compound & space group & theory & remark & energy of formation [eV/atom] & experiment \\
\hline
RbAgMgCl4 & I4mm, no. 107 & optB88-vdW & doubtful: it includes the strain energy of another functional's geometry & -1.63 & - \\
Rb2SrSnS4 & I-42m, no. 121 & PBEsol & - & -1.22 & - \\
TiSi3C4 & P3m1, no. 156 & PBEsol & - & -0.18 & - \\
Rb2SiSe3 & P-1 & SG4 & doubtful: it includes the strain energy of another functional's geometry & -0.93 & - \\
Sc2LaAl9 & R-3m, no. 166 & PBEsol & - & -0.37 & - \\
ordered NbGe0.25Sn0.75 & P-43m, no. 215 & r2SCAN & - & 1.18 & - \\
Ca2RhNiZn & Imm2 & r²SCAN+rVV10 & - & -0.34 & - \\
Ir2CuZn4 & Cmmm, no. 65 & SevenNet-l3i5 (machine-learned potential) & - & -0.26 & - \\
CsAlO2 (cesium aluminate) & I41/amd, no. 141 & rVV10 & - & -2.77 & - \\
Ag2FeSnS4 & Fmm2, no. 42 & LDA & doubtful: it includes the strain energy of another functional's geometry & -0.31 & Ag2FeSnS4 (phase not stated): formation enthalpy -322.1 kJ/mol (298 K, EMF) \\
HfIr5Al4 & P4/mmm, no. 123 & HSE06 & - & -1.17 & - \\
Ca2Rh3In & R-3m, no. 166 & r²SCAN+D3(BJ) & - & -0.53 & - \\